We ran HISS on the F-vacancy pair (F<sub>O</sub>–V<sub>O</sub>) in m-HfO<sub>2</sub> (on the O site with 3 Hf neighbours at a mean 2.08 Å and the O site with 3 Hf neighbours at a mean 2.08 Å, net spin 1 μB at charge +2 and 0 μB at charge +1, in a metastable form at charge +1) (remark: the pair isn't bound at some charges; such values missed their lab check) and found that its spectral width of the emission at T = 0 K (e⁻ capture, initial q = +2) is 0.48 eV.

When W substituting for Si (W<sub>Si</sub>) in 4H-SiC (on the quasi-cubic site of Si, net spin 0 μB at charge +2 and 1 μB at charge +1) is calculated with DD-r2SCAN (remark: such values missed their lab check), the spectral width of the emission at T = 0 K (e⁻ capture, initial q = +2) is 0.39 eV and the emission bandwidth at 0 K for hole capture by a center of charge +1 is 0.39 eV.

We ran DD-r2SCAN on Ta substituting for Si (Ta<sub>Si</sub>) in β-Si<sub>3</sub>N<sub>4</sub> (net spin 0 μB at charge +1 and 1 μB at charge 0) (remark: such values missed their lab check) and found that its spectral width of the emission at T = 0 K (e⁻ capture, initial q = +1) is 0.51 eV and its emission bandwidth at 0 K for hole capture by a center of charge 0 is 0.53 eV.